{"formula": "chalcopyrite AgAlSe2", "sg": "I-42d", "case": "at 1.5 GPa", "xc": "r²SCAN", "lowest zone-center optical phonon frequency (negative if imaginary) [cm^-1]": 22.18, "one-third of the trace of the high-frequency dielectric tensor": 6.125, "polarization-averaged long-wavelength refractive index": 2.475, "experiment": "AgAlSe2 (chalcopyrite, I-42d) at ambient pressure: refractive index = 2.47"}
{"formula": "GaTaO4", "sg": "F-43m, No. 216", "xc": "r2SCAN+D3(BJ)", "lowest zone-center optical phonon frequency (negative if imaginary) [cm^-1]": -25.43, "one-third of the trace of the high-frequency dielectric tensor": 2.247, "polarization-averaged long-wavelength refractive index": 1.499, "refractive index difference ne − no": 0.000}